CuBiW2O8 (space group P1) by GGA-PBEsol → heat of formation -1.8 eV/atom
MgHfIrGa (space group F-43m) by PBEsol+D3(BJ)-ATM → heat of formation -0.6 eV/atom
RbKNaSb (space group F-43m) by SCAN+rVV10 → heat of formation -0.5 eV/atom
Na2SrGeBr6 (space group R3) by PET-OMAD-S (machine-learned potential) → heat of formation -1.5 eV/atom
ZrAlGe (space group P-62m) by OFR2 → heat of formation -0.5 eV/atom
PbSc2SnO6 (space group R3) by r2SCAN meta-GGA → heat of formation -2.7 eV/atom
Cd2Cu5O7 (space group R3m) by DFT-LDA (remark: doubtful: it includes the strain energy of another functional's geometry) → heat of formation -0.8 eV/atom
La3YO (space group Pm-3m) by GGA-PBEsol → heat of formation -1.2 eV/atom
La2YScO8 (space group Cm) by MACE-MPA-0+D3(BJ) (machine-learned potential) → heat of formation -3.1 eV/atom
RhZr2 (space group I4/mcm) by RPA@r²SCAN (remark: doubtful: it includes the strain energy of another functional's geometry) → heat of formation -0.5 eV/atom
Ta4ZrVN6 (space group P-6) by r²SCAN+SOC → heat of formation -1.4 eV/atom
Co2AlSi (space group Fm-3m) by MACE-MPA-0 (machine-learned potential) → heat of formation -0.6 eV/atom
Ba2Cd6BiSb (space group Amm2) by HSE06 hybrid DFT → heat of formation -0.5 eV/atom
Ti2Zn2NiCuAl2 (space group P-4m2) by GGA-PBEsol → heat of formation -0.3 eV/atom
Ca2Zn3O5 (space group R3m) by HSE06 hybrid DFT → heat of formation -2.0 eV/atom
Sc2S (space group P63mc) by HSE06 hybrid DFT → heat of formation -1.4 eV/atom